Calculated properties

Ag3Zn7Al (P3m1) by DFT-r2SCAN => imaginary part of the dielectric constant due to interband transitions at 3 eV 9.6, imaginary part of the dielectric constant due to interband transitions at 5 eV 2.5